At the r2SCAN level, orthorhombic Nb₈BaO₁₄ (Pbam) shows a mean phonon frequency (Ba) of 103 cm-1, a mean phonon frequency (Nb) of 242 cm-1 and a mean phonon frequency (O) of 429 cm-1.
At the r2SCAN+U level, FeTi2O5 (C2/c) (at 600 K) shows a cubic forces at classical thermal displacements percent of harmonic of 22, a four phonon percent of heat carrying phonons scattering of 10 and a tunnelling percent of conductivity of 32.
According to r2SCAN, 51R-silicon carbide (R3m) has an electron Frohlich coupling of 0.464, an electron polaron binding of 56 meV, an electron polaron mass of 0.59 m_e and a mean longitudinal polar phonon of 121 meV.
At the r2SCAN level, DyCuS2 (Pnma) (at 300 K) shows a lattice thermal conductivity (a) of 2.0 W/(m K), a lattice thermal conductivity (b) of 2.5 W/(m K) and a lattice thermal conductivity (c) of 1.8 W/(m K).